DFT results

Q: What does PBEsol ΔSCF on r2SCAN+rVV10 geometries give for a surface Ir atom (bonded to 9 Ir, and to P of the adsorbate; 0.1 Å above the adsorbate-free surface's top heavy atom; one of 3 alike) beside reacted PCl3 (split into ClP (on Ir) and 2 × Cl (on Ir)) on bare Ir(111) (coverage 0.98 per nm²) (remark: its lab check passed, but had no case like this; other products may be lower)?
A: The Ir 4f7/2 core-electron binding energy (CEBE) from E_F on a scale anchored to one measured line is 60.53 eV and the iridium 4f7/2 core-electron binding energy shift (ΔCEBE) from the same level in the substrate is -0.28 eV.